Calculated properties

* CsV2HS2 (space group P-3m1): r²SCAN+rVV10 E_form -0.8 eV atom⁻¹
* UGeAs (space group P4/nmm): r2SCAN meta-GGA E_form -0.7 eV atom⁻¹
* Mg2Ga2O5 (space group Cm): r2SCAN meta-GGA E_form -2.4 eV atom⁻¹
* Mg5Mn2Sn2Te3 (space group I4/mmm): r2SCAN meta-GGA E_form -0.6 eV atom⁻¹